Calculated properties

Calculations on Sr2IrPt3Ga4 (P-4m2, No. 115) with DFT-r2SCAN yield an avg. Bader charge (Sr) of 1.43 e, an avg. Bader charge (Ir) of -0.95 e, an avg. Bader charge (Pt) of -1.29 e and an avg. Bader charge (Ga) of 0.49 e.
Calculations on MgZnAl (P-62m) with DFT-r2SCAN yield a formation energy per atom of -0.07 eV/atom.
Calculations on Y3Ru3Ga (Cmcm, No. 63) with DFT-r2SCAN yield an average Bader volume of Y of 16.1 Å^3, an average Bader volume of Ru of 25.6 Å^3 and an average Bader volume of Ga of 19.1 Å^3.
Calculations on Ca2La6CoRu (Fm-3m, No. 225) with DFT-r2SCAN yield a first-neighbor distance r(La–Co) of 2.78 Å, a first-neighbor distance r(La–Ru) of 2.83 Å and a first-neighbor distance r(Ca–La) of 3.97 Å.
With DFT-r2SCAN, we obtain for VNiPt (Imm2) a formation energy per atom of -0.45 eV/atom.
Calculations on V2MnRh3 (Cmmm, No. 65) with DFT-r2SCAN yield a ⟨ε_2^inter⟩ (800–2500 nm) of 46.
Calculations on NbNi2B4 (Immm, No. 71) with DFT-r2SCAN yield a density of states at the Fermi energy of 0.39 per eV per atom.
With DFT-r2SCAN, we obtain for La2RuCu3 (Cm) an electron occupation of the 3d subshell per copper atom of 9.7 and a barycentre of the filled part of the Cu 3d band referenced to the Fermi energy of -3.02 eV.